First-principles data

r2SCAN run on MgO₃V (Cmcm, #63), -3% biaxial strain in the (010) plane finished: electron effective mass = 2.29 m₀
PBEsol+D3(BJ) run on Au3NO3Se (R3c) finished: electron effective mass = 0.77 m₀
mBJ run on N₅O₂Ta₂Y₃ (I4/mmm, #139), at 15 GPa finished: electron effective mass = 0.24 m₀
r2SCAN+rVV10 run on C4H4N6S2 (C2/c), at 4 GPa (remark: doubtful) finished: electron effective mass = 3.28 m₀
mBJ run on O₆Si₂Sn (C222, #21) finished: electron effective mass = 0.84 m₀
PBEsol+D3 run on chalcopyrite magnesium germanium phosphide, +3% biaxial strain in the (001) plane finished: electron effective mass = 0.37 m₀
LDA run on BaSeSr₃Te₃ (Amm2, #38), +2% biaxial strain in the (010) plane, other dimensions held (remark: doubtful) finished: electron effective mass = 0.33 m₀
HSE06 run on Cs₂La₂Se₃Te (P3m1, #156), +3% biaxial strain in the (11-20) plane, other dimensions held (remark: doubtful) finished: electron effective mass = 0.57 m₀
r2SCAN+D4 run on C₃₀H₃₆Br₂N₂O₄ (P1̄, #2), at 0.5 GPa (remark: doubtful: the cell isn't fully relaxed) finished: electron effective mass = 3.75 m₀
PBEsol+D3(BJ) run on SiS2 (I4/mcm), on the lattice of SiSe2 (remark: doubtful: it relaxed to a cell whose proportions differ from the given one's by over 8%) finished: electron effective mass = 0.55 m₀
WC run on Zr3TiSe8 (P-43m) (remark: doubtful: the gap is so narrow that the bands may be inverted) finished: electron effective mass = 0.41 m₀
rev-vdW-DF2 run on tungsten diselenide (P6̄m2, #187), at 2 GPa finished: electron effective mass = 0.46 m₀
PBEsol run on BaLaNiO₆Sb (Cm, #8) (remark: doubtful) finished: electron effective mass = 1.72 m₀
LDA run on C₁₄H₁₂N₂S₄ (P1̄, #2) (remark: doubtful) finished: electron effective mass = 2.20 m₀
PBEsol run on HgTl2PbBr4 (C2/m) finished: electron effective mass = 0.29 m₀
r2SCAN run on C₄H₁₀Cl₂N₁₀Zn (C2/c, #15), at 16 GPa (remark: doubtful) finished: electron effective mass = 2.83 m₀
MS-PBEl run on ClHOSr (P6₃mc, #186), +2.25% biaxial strain in the (11-20) plane finished: electron effective mass = 0.44 m₀
PBEsol run on BaPbIn4O8 (Pm) finished: electron effective mass = 0.53 m₀
r2SCAN run on lithium borocarbide (P6₃/mmc, #194) finished: electron effective mass = 0.20 m₀
PBEsol run on Ca₃O₆S (R3̄, #148) finished: electron effective mass = 0.93 m₀
r2SCAN+D4 run on α-carbon tetrafluoride (C2/c, #15), at 4 GPa finished: electron effective mass = 0.65 m₀
r2SCAN+D3(BJ) run on AsLuOV (Pmma, #51) finished: electron effective mass = 1.14 m₀
HSE06+D3(BJ) run on C18H14N2S4 (P21/c), -0.5% biaxial strain in the (100) plane (remark: doubtful) finished: electron effective mass = 2.69 m₀
HSE06 run on Ga₂SSe₂ (R3m, #160) (remark: doubtful: the cells may differ in a second way, such as a distortion that only some of them made, so their differences needn't come from the stated change) finished: electron effective mass = 0.15 m₀
r2SCAN run on A-type yttrium oxide finished: electron effective mass = 0.79 m₀
r2SCAN run on Sr3Y4O9 (R3) finished: electron effective mass = 0.46 m₀
r2SCAN+D4 run on C₂H₆Hg₂O₆Se₂ (C2/c, #15), at 6 GPa finished: electron effective mass = 0.47 m₀
rev-vdW-DF2 run on orthorhombic germanium selenide, -0.75% uniaxial strain along [010] finished: electron effective mass = 0.23 m₀
rev-vdW-DF2 run on Au₂PRbSe₄ (I222, #23), +2.25% biaxial strain in the (001) plane finished: electron effective mass = 0.35 m₀
WC run on B-niobium pentoxide (C2/c, #15) finished: electron effective mass = 1.20 m₀ [expt.: Nb2O5 (phase not stated): electron mass 3 m_e (density-of-states)]
LDA run on Ba₄Ca₂GeSnTe₈ (C2/m, #12), +1.5% shear strain between [001] and [010] (remark: doubtful) finished: electron effective mass = 0.26 m₀
r2SCAN run on sodium trichloride (R3̄m, #166) finished: electron effective mass = 0.69 m₀